First-principles data

the transition state of the gas-phase protolysis RuCl4 + HCOOH → Ru(HCOO)Cl3 + HCl (singlet path) was studied in ωB97X-D3(BJ), where its length of the Ru-Cl bond being cleaved equals 2.61 angstrom, its MBO of the breaking Ru–Cl bond equals 0.39, its length of the H-O bond being cleaved equals 2.59 angstrom, its MBO of the breaking H–O bond equals 0.00, its bond-forming Ru···O distance equals 1.92 angstrom and its Mayer bond order between the bond-forming Ru and O atoms equals 0.83.
Within ωB97X-D3(BJ), the gas-phase ligand exchange via proton transfer RuCl4 + HN(CH3)2 → Ru(N(CH3)2)Cl3 + HCl (remark: a ground state's spin is unsure) is found to have a reacting Ru-Cl bond length in reactant 1 of 2.16 angstrom, a Ru-Cl Mayer BO (reacting bond, reactant 1) of 1.10 and a net charge on the Ru atom in reactant 1 by Hirshfeld partitioning of 0.51 e.
the gas-phase ligand-exchange reaction RuCl4 + Zn(C2H5)2 → Ru(C2H5)Cl3 + Zn(C2H5)Cl was studied in ωB97X-D3(BJ) (remark: a ground state's spin is unsure), where its reacting Ru-Cl bond length in reactant 1 equals 2.16 angstrom, its Ru-Cl Mayer BO (reacting bond, reactant 1) equals 1.10 and its net charge on the Ru atom in reactant 1 by Hirshfeld partitioning equals 0.51 e.